DFT results

CaNaSb in P6̄2m, hexagonal
functional: r2SCAN+rVV10
Ca EFG Vzz: 1.76 10²¹ V/m²
Ca quadrupolar asymmetry parameter ηQ: 0.12
ν_NQR of the highest-frequency ⁴³Ca line: 0.37 MHz
⁴³Ca quadrupolar coupling constant: 1.73 MHz

AlCaSiH in P3m1, trigonal
functional: r2SCAN+rVV10
Ca EFG Vzz: 1.09 10²¹ V/m²
Ca quadrupolar asymmetry parameter ηQ: 0.00
ν_NQR of the highest-frequency ⁴³Ca line: 0.23 MHz
⁴³Ca quadrupolar coupling constant: 1.08 MHz

PdCaSi in P2₁/c, monoclinic
functional: r2SCAN+rVV10
Ca EFG Vzz: 1.26 10²¹ V/m²
Ca quadrupolar asymmetry parameter ηQ: 0.99
ν_NQR of the highest-frequency ⁴³Ca line: 0.24 MHz
⁴³Ca quadrupolar coupling constant: 1.24 MHz